Simulation summary

With r²SCAN, we obtain for Sc3Pt2Au3 (P-62m, no. 189) an E_form of -1.02 eV atom⁻¹.
Calculations on Zr6Si2P (P-62m, no. 189) with r²SCAN yield an E_form of -0.93 eV atom⁻¹.
Calculations on LaCe2O4I (P4/mmm) with r2SCAN+U yield an E_form of -3.52 eV atom⁻¹.
Calculations on YPdIn4 (Cmcm, no. 63) with r²SCAN yield an E_form of -0.54 eV atom⁻¹.
With r²SCAN, we obtain for CaPd8Al4 (I4/mmm) an E_form of -0.78 eV atom⁻¹.
Calculations on Sr3Al2Bi4 (C2/c, no. 15) with r2SCAN+rVV10 yield an E_form of -0.70 eV atom⁻¹.
With r2SCAN+rVV10, we obtain for Y4SbTe2S (P2/m, no. 10) an E_form of -1.70 eV atom⁻¹.
With r²SCAN, we obtain for Ca6Cr2N6H (R-3) an E_form of -1.09 eV atom⁻¹.
With r2SCAN+rVV10, we obtain for SrY4Te6 (Cmcm, no. 63) an E_form of -1.71 eV atom⁻¹.
With r²SCAN, we obtain for CrW2TeO12 (P1) an E_form of -1.75 eV atom⁻¹.
With r²SCAN, we obtain for Na2SrInF8 (Pmmm, no. 47) an E_form of -2.94 eV atom⁻¹.
With r²SCAN, we obtain for LaCrAs2 (R-3m, no. 166) an E_form of -1.03 eV atom⁻¹.